Simulation summary

formula; symmetry; method; remark; result
tetragonal ZrMnAuIn; #99; PET-OMat-S (machine-learned potential); without LO-TO splitting; highest zone-center phonon frequency 181 cm-1
tetragonal WCo3PtPd3; #115; EAM (force field); -; "elastic constant C44 96.10 GPa; Poisson's ratio (Hill average) 0.400; longitudinal speed of sound in a polycrystal 4.661 km/s; transverse speed of sound in a polycrystal 1.901 km/s; elastic Debye temperature 267.7 K"